Computed values

- electron-induced dipolar dissociation of gaseous BBr2I into I⁻ and BBr2⁺: B2GP-PLYP-D3(BJ)//ωB97X-D3(BJ) (remark: not checked against measurements) thermodynamic threshold (T = 0 K) 7.53 eV
- formerly bare AlN(10-10) after exchanging 1.1 N per nm² for Br at 3 Br per N, removal of one surface atom as AlBr3(g), 0.93 nm² cell: r2SCAN+rVV10 (remark: not checked against measurements; an upper bound) ΔE_rem (minimum over sites found, any ligands supplied by the surface) 7.22 eV
- O-site F in amorphous Ga-Zn mixed oxide ([Ga]:[Zn] = 1:1), at an O site originally bonded to Ga at 1.88 Å, Ga at 1.88 Å, Ga at 1.97 Å: DD-PBE0 (remark: a learned potential made the glass; not checked against measurements; one site in one model) (-/+) defect level below the bottom of the conduction band 0.45 eV
- fully OH-covered Si-face 4H-SiC(0001) surface (one OH on each surface Si), band of the bend of OH bonded to Si (3 modes per cell) at the reacting site before the step O-H* + SiMe3(NMe2) → O-SiMe3* + HNMe2, 1.0 nm² cell: DFT-PBEsol (remark: an idealized termination) intensity-weighted band center in the harmonic approximation 1015 cm^-1
- asymmetric 41.0° grain boundary (1 -11 7)/(3 -3 1) (Σ57) in fcc Cu: r2SCAN + Landauer transport (remark: this method missed its lab check; a lower structure may exist) AR 0.193 fΩ m², mean electron reflection probability for incidence from the (1 -11 7) grain 18.8 %, mean electron reflection probability for incidence from the (3 -3 1) grain 17.7 %, G/A (Landauer) 0.9463 ×10¹⁵ S/m²
- amorphous SiO2 with 4.1 OH per nm², reaction O-H* + Ta(NtBu)(NMe2)3 → O-Ta(NHtBu)(NMe2)3* (Ta(NtBu)(NMe2)3 = (tert-butylimido)tris(dimethylamido)tantalum), 1.45 nm² cell: ωB97M-V//r2SCAN+rVV10 (remark: not checked against measurements; one patch of a glass that a learned potential made; the reference surface relaxed to a lower form; the slab has a lower form) ΔE_rxn (separated reactants → adsorbed products) -2.54 eV
- amorphous mixed oxide of indium, gallium and zinc in the atomic proportions 1:1:4, O atom (bonded to 1 In, 1 Ga and 1 Zn; 3.22 Å from the defect) at interstitial H (charge +1; as a hydroxyl; nearest metals Zn at 2.5 Å, Zn at 2.5 Å, In at 2.6 Å, Zn at 2.7 Å and In at 2.7 Å): DFT-r2SCAN (remark: such values missed their lab check; a learned potential made the glass; includes a lasting rearrangement of the glass) ¹⁷O quadrupole coupling C_Q (eQV_zz/h) 5.19 MHz, asymmetry ηQ of the quadrupole coupling tensor 0.66
- ScNiSn (P-62m), r2SCAN structure: DFT-r2SCAN average carrier speed at the Fermi level 5.03 ×10⁵ m/s
- gas-phase Ti(NH2)3⁺ production via e⁻ + Ti(NH2)4 → Ti(NH2)3⁺ + NH2 + 2e⁻: B2GP-PLYP-D3(BJ)//ωB97X-D3(BJ) (remark: not checked against measurements) thermodynamic threshold (T = 0 K) 9.99 eV
- amorphous mixed oxide of indium, gallium and zinc in the atomic proportions 2:1:2, O atom (bonded to 1 Ga and 3 Zn; 3.46 Å from the defect) at an O vacancy holding two H (charge +2; as one H on metal and a hydroxyl; the missing O was bonded to 3 In and 1 Ga; nearest metals Ga at 1.8 Å, In at 2.3 Å, In at 2.5 Å, In at 2.5 Å and Ga at 3.6 Å): DFT-r2SCAN (remark: such values missed their lab check; a learned potential made the glass) ¹⁷O quadrupole coupling C_Q (eQV_zz/h) -1.82 MHz, asymmetry ηQ of the quadrupole coupling tensor 0.57
- gas-phase conversion of Rh(acac) into RhH(acac)(CH3) by oxidative addition of CH4, acac: acetylacetonate: PBE0-D3(BJ)//ωB97X-D3(BJ) (remark: the same calculation in ωB97M-V missed its lab check on activation energies; a ground state's spin is unsure) ΔH‡ (298 K, triplet path, vs. separated reactants) 12.0 kJ mol⁻¹
- Ge(100) (2×1) reconstructed surface with every dimer atom capped by one H, GeCl4 adsorbed, 1.28 nm² cell: r2SCAN+rVV10 (remark: not checked against measurements) molecular E_ads, negative for exothermic adsorption -0.37 eV
- bare Ru(0001) slab, Mo atom (in Cl2MoO; bonded to O and 2 Cl, and to 2 Ru of the surface) of the adsorbed product of the step MoO2Cl2 → MoOCl2* + O*, coverage 0.99 per nm²: r2SCAN ΔSCF on r2SCAN+rVV10 geometries (remark: its lab check passed, but had no case like this; its calibration, in a metal, may not carry over; the product may have lower forms; less sure for a transition metal in a compound) Mo 3d5/2 core-electron binding energy (CEBE) from EF on a scale anchored to one measured line 229.02 eV
- the gas-phase dissociative ionization e⁻ + Me2SO2 → CH3SO2CH2 + H⁺ + 2 e⁻, parent molecule: dimethyl sulfone: ωB97M-V//ωB97X-D3(BJ) (remark: not checked against measurements) thermodynamic threshold (T = 0 K) 17.90 eV
- unsupported (010) thin film of β-phase (C2/m) Ga2O3 with a thickness of 10 cation layers, indexed on a 12.2 × 3.0 × 5.8 Å cell, with 3 × (O replaced by NH) on each face per 69 Å² cell: PBEsol on r2SCAN+rVV10 geometries (remark: not checked against measurements) γ_surf (mean of both faces, relative to the crystal and free NH3 and H2O at 0 K) 1.63 J/m², energy relative to the bulk β (C2/m) phase and free NH3 and H2O at 0 K 352.7 meV per cation, E_sub per O replaced by NH (referenced to the clean slab, NH3 consumed, H2O formed, negative if favored) 0.393 eV
- vacant O site in a stack of non-crystalline HfO2 between Pt(111) contacts, 7.5 Å from the electrode's outer plane at interface 1, in the amorphous HfO2, at a site bonded to 4 Hf, 9.9×10¹³ per cm²: DFT-r2SCAN (remark: one site in one model; the defect moves or rebonds away from this site; includes another atom's leaving its site; includes a wider rearrangement of the stack; a lone defect's would differ; not checked against measurements) formation energy with EF at the electrode Fermi level, relative to O2 molecules 2.82 eV, energy to transfer this site's O into an inner interstitial site of the electrode (negative if energetically favourable) 3.84 eV